Si(100)-(2×1) with the dangling bond of each dimer atom saturated by H, band of the rock of CH3 bonded to C (mixed with the C-C stretch of CH3 bonded to C; rock of CH3 bonded to N; the 4th highest in wavenumber of 4 such; 2 modes per cell) at the reacting site after the step Si-H* + Hf(NEtMe)4 → Si-Hf(NEtMe)3* + HNEtMe, 1.2 nm² cell
functional: r2SCAN+rVV10
remark: not checked against measurements; this method's intensities are noisy on Si and Ge, and weak ones by twofold or more; the product may have lower forms
per-cell infrared absorption intensity for light polarized normal to the surface: 4.6 km/mol

hydroxylated (101) face of α-cristobalite SiO2 with 4.9 OH nm⁻² present as single silanols, band of the bend of OH bonded to Si (2 modes per cell) at the reacting site before the step O-HfCl3* + H2O → O-HfCl2(OH)* + HCl (earlier: HfCl4 binds at O-H and loses Cl as HCl), 1.6 nm² cell
functional: r2SCAN+rVV10
remark: not checked against measurements; less sure, as it couples to atoms that were held
per-cell infrared absorption intensity for light polarized normal to the surface: 78 km/mol

β-Si3N4(0001) with 6.0 NH2 and 6.0 NH per nm², band of the twist of NH2 bonded to Hf and Si (mixed with the wag of NH2 bonded to Hf and Si; 2 modes per cell) at the reacting site before the step N-HfCl3* + NH3 → N-HfCl2(NH2)* + HCl (earlier: HfCl4 binds at N-H and loses Cl as HCl), 1.5 nm² cell
functional: DFT (PBEsol)
remark: not checked against measurements; rough, from few k-points
sum of the two in-plane components of the infrared intensity per cell: 220 km/mol